r²SCAN+rVV10 predicts that Rb4KF5 (space group I4/m) (remark: doubtful: it includes the strain energy of another functional's geometry) has a ΔE_f of -2.93 eV per atom. DFT-r2SCAN predicts that Zr5TaZn4 (space group P4/mmm) has a ΔE_f of -0.22 eV per atom. DFT-PBEsol predicts that Bi2CoLa4 (space group No. 139) has a ΔE_f of -0.68 eV per atom. r²SCAN+rVV10 gives Cu3Ti5 (space group No. 229) a ΔE_f of 0.03 eV per atom.